Computed values

Task: estimate the GGA-PBEsol result for monoclinic AlIn2N4Sc in C2/m.
Answer: E_form -0.69 eV atom⁻¹

Task: estimate the PET-OMat-S (machine-learned potential) result for cubic AgCa3 in Pm-3m.
Answer: atomic volume 32.7 Å³ per atom

Q: What does GGA-PBEsol give for tetragonal I4Rb2Se in I4/mmm (on the lattice of K2SeI4)?
A: The softest optical mode frequency at q = 0 (negative if unstable) is 19.14 cm^-1, the mean electronic dielectric constant ε_∞ is 4.691 and the orientationally averaged refractive index in the long-wavelength limit is 2.166.

Task: estimate the GGA-PBEsol result for Ti2NbSi3 in P-6m2.
Answer: bulk modulus 156 GPa